{"compound": "adsorbate-free Mo(110) paired with AlN(0001) bearing one NH2 or NH3 on each surface Al atom in a 3:1 ratio", "system": "initial uptake of MoCl5 after the inhibitor butanal (100 Pa; a layer with a one-molecule gap in each cell wherever it stays), at 10 Pa precursor", "method": "transition-state theory on r2SCAN+rVV10 (no better than guessing on published processes)", "remark": "this method missed its lab check on sticking probabilities; first steps on ideal surfaces, not a film's selectivity; the limits are for a further step that takes 1 s or no time; this approach missed its lab check on selectivity; uptake on AlN is rough; uptake on Mo(110) is rough", "lower bound on log10(r_uptake on Mo(110) / r_uptake on AlN) at 550 °C": 2.4, "upper end of the range of log10(rate on Mo(110) / rate on AlN) for uptake at 550 °C": 3.8}